Q: What does vdW-DF-cx give for CaBGeN (P4/nmm)?
A: The density of states within about 0.2 eV of the Fermi energy is 0.144 states/eV per atom.

Q: What does CHGNet 0.3.0 (machine-learned potential) give for an ultrathin sheet of Mo1 Se1 Te1 (ε_biax = +1.5% in plane)?
A: The E_strain is 2.841 meV atom⁻¹ and the mean in-plane 2D stress (positive = tensile) is 0.689 N/m.

Task: estimate the LDA+U result for Ni3SO6 (R3) (remark: not the ground state).
Answer: largest on-site spin moment 1.698 μB

Task: estimate the rev-vdW-DF2 result for WC (tungsten carbide) (R3m, #160) ((0001) plane strained biaxially by -2.4%).
Answer: lattice strain Δd/d_0 of the (0001) planes 1.701 %

Q: What does DFT (PBEsol) give for Al1 Ga1 N1 P1 (P3m1, #156) (ε = -3% along [11-20], all other strain components zero) (remark: without LO-TO splitting)?
A: The top zone-centre optical mode is 674 cm⁻¹.

Task: estimate the DFT-LDA result for Cl2 Li1 Na1 (P4/mmm, #123) (remark: without LO-TO splitting).
Answer: top zone-centre optical mode 264 cm⁻¹

Q: What does DFT (PBE) give for Al1 As4 Ga3 (Amm2, #38) (under 2 GPa) (remark: without LO-TO splitting)?
A: The top zone-centre optical mode is 363 cm⁻¹.

Q: What does PBE+U give for Gd2 Mg2 Si10 Sr9 (C2/m, #12)?
A: The net spin moment is 0.70 μ_B/atom.

Task: estimate the MACE-MPA-0+D3(BJ) (machine-learned potential) result for Al4 P3 Sb1 (P-43m, #215) (ε = +2% along [001], all other strain components zero).
Answer: lowest zone-centre optic mode frequency (negative when imaginary) 99.78 cm⁻¹

Q: What does DFT (PBEsol) give for Br2 Cl1 K3 (P-6m2, #187)?
A: The lowest zone-centre optic mode frequency (negative when imaginary) is 47.79 cm⁻¹.

Q: What does DFT (PBE) give for C1 O6 Sn2 (C222, #21)?
A: The atomic volume is 16.9 Å^3/atom.

Task: estimate the MACE-MPA-0+D3(BJ) (machine-learned potential) result for LaSc2N3 (P-3m1).
Answer: elastic tensor component C44 113.7 GPa